m-HfO2(001) on a-SiO2, O vacancy with added 2 H (charge +2; 0.1 Å into the monoclinic HfO2 from the interface; nearest its centre are O at 1.6 Å, H at 1.6 Å and Hf at 1.8 Å) in a stack by PBEsol on HSE06 geometries (remark: atoms' shifts narrowly missed their lab check; one small model of the interface) → initial-state O 1s binding-energy shift caused by the defect (one atom 2.7 Å from the defect's centre) 1.11 eV, initial-state O 1s binding-energy shift caused by the defect (one atom 2.9 Å from the defect's centre) 2.03 eV, initial-state O 1s binding-energy shift caused by the defect (one atom 3.0 Å from the defect's centre) 0.80 eV, initial-state O 1s binding-energy shift caused by the defect (one atom 3.4 Å from the defect's centre) 0.79 eV, initial-state O 1s binding-energy shift caused by the defect (one atom 3.5 Å from the defect's centre) 0.73 eV, initial-state Hf 4f binding-energy shift caused by the defect (one atom 3.6 Å from the defect's centre) 0.72 eV
4H-SiC/SiO2 heterostructure formed on the polar faces, C dangling bond (backed by three Si) (charge 0; spin moment 1 μB; 0.9 Å into the 4H-SiC from the interface at the C face (000-1) of 4H-SiC; nearest its centre are C at 0.0 Å, Si at 1.8 Å and Si at 1.8 Å) in a stack by PBEsol on HSE06 geometries (remark: atoms' shifts narrowly missed their lab check; one small model of the interface) → initial-state O 1s binding-energy shift caused by the defect (one atom 3.2 Å from the defect's centre) -0.04 eV, initial-state Si 2p binding-energy shift caused by the defect (mean over 2 atoms 3.4 Å from the defect's centre) 0.00 eV
amorphous SiO2/amorphous InGaZnO4 heterostructure, O vacancy with added H (charge +3; 1.8 Å into the amorphous InGaZnO4 from the interface; nearest its centre are H at 0.0 Å, O at 1.0 Å and O at 1.8 Å) in a stack by PBEsol on HSE06 geometries (remark: atoms' shifts narrowly missed their lab check; one small model of the interface; includes a wider rearrangement of the stack; atoms move off their sites; the passivant doesn't stay bonded at the defect) → initial-state O 1s binding-energy shift caused by the defect (one atom 3.5 Å from the defect's centre) 1.26 eV, initial-state Ga 2p binding-energy shift caused by the defect (one atom 3.6 Å from the defect's centre) 0.54 eV, initial-state O 1s binding-energy shift caused by the defect (one atom 3.6 Å from the defect's centre, the lower in value of 2 sorts there) 0.41 eV, initial-state O 1s binding-energy shift caused by the defect (one atom 3.6 Å from the defect's centre, the higher in value of 2 sorts there) 1.20 eV
amorphous HfO2 between TiN(001) electrodes with 5.2 more O per nm², Al on Ti's site (0.9 Å outside the electrode's outer plane; nearest its centre are Al at 0.0 Å, O at 1.8 Å and O at 1.8 Å) in a stack by PBEsol on r2SCAN geometries (remark: atoms' shifts narrowly missed their lab check; one small model of the interface; the stack has a lower, rebuilt form; includes a wider rearrangement of the stack; atoms move off their sites) → initial-state O 1s binding-energy shift caused by the defect (one atom 1.8 Å from the defect's centre, the lower in value of 2 sorts there) -0.27 eV, initial-state O 1s binding-energy shift caused by the defect (one atom 1.8 Å from the defect's centre, the higher in value of 2 sorts there) 0.12 eV, initial-state N 1s binding-energy shift caused by the defect (one atom 1.9 Å from the defect's centre, the lower in value of 2 sorts there) -0.71 eV, initial-state N 1s binding-energy shift caused by the defect (one atom 1.9 Å from the defect's centre, the higher in value of 2 sorts there) -0.56 eV, initial-state Hf 4f binding-energy shift caused by the defect (one atom 3.0 Å from the defect's centre) 0.26 eV, initial-state Ti 2p binding-energy shift caused by the defect (one atom 3.3 Å from the defect's centre, the 3rd highest in value of 3 sorts there) -0.08 eV
SiO2 on (111) silicon, interstitial H (charge -1; 0.5 Å into the amorphous SiO2 from the interface; nearest its centre are H at 0.0 Å, Si at 1.5 Å and O at 2.3 Å) in a stack by PBEsol on HSE06 geometries (remark: atoms' shifts narrowly missed their lab check; one small model of the interface) → initial-state O 1s binding-energy shift caused by the defect (one atom 3.6 Å from the defect's centre, the lower in value of 2 sorts there) -0.47 eV, initial-state O 1s binding-energy shift caused by the defect (one atom 3.6 Å from the defect's centre, the higher in value of 2 sorts there) -0.33 eV, initial-state Si 2p binding-energy shift caused by the defect (one atom 3.6 Å from the defect's centre) -0.34 eV